First-principles data

compound & symmetry & system & functional & remark & result \\
\hline
Si (silicon) & #227 & manganese replacing silicon at the Shockley partial of 30° character, Burgers vector 1/6⟨112⟩, line along ⟨110⟩, glide plane (111), core structure: glide set, with its core atoms paired along the line, one defect per 15.4 Å of line & DFT-r2SCAN & this method missed its lab check & binding energy to the dislocation (positive if they attract, Fermi level 0.14 eV above the valence band) 0.87 eV; binding energy to the dislocation (positive if they attract, Fermi level 0.73 eV above the valence band) 1.06 eV \\
GaAs & F-43m & As vacancy at the As core of the Frank partial of vacancy type, Burgers vector 1/3⟨111⟩, line along ⟨110⟩, fault plane (111), lowest core structure found, one defect per 16.0 Å of line & HSE06 on r²SCAN geometries & the same calculation in r2SCAN missed its lab check in Si; includes the potential of a charged line, which depends on the cell; may include the metastable core's own relaxation & binding energy to the dislocation (positive if they attract, Fermi level 0.26 eV above the valence band) 2.92 eV; binding energy to the dislocation (positive if they attract, Fermi level 1.22 eV above the valence band) 2.65 eV \\
AlN & P63mc & interstitial Mg at the threading edge (a-type) dislocation, Burgers vector 1/3⟨11-20⟩, line along [0001], glide plane (1-100), core structure: 4 ring, one defect per 10.0 Å of line & HSE06 on r²SCAN geometries & the same calculation in r2SCAN missed its lab check in Si; the clean core has a lower form, which was corrected for; the core shifts or is rebuilt, so it depends on the defects' spacing & binding energy to the dislocation (positive if they attract, Fermi level 0.5 eV above the valence band) 3.30 eV; binding energy to the dislocation (positive if they attract, Fermi level 3.72 eV above the valence band) 6.91 eV \\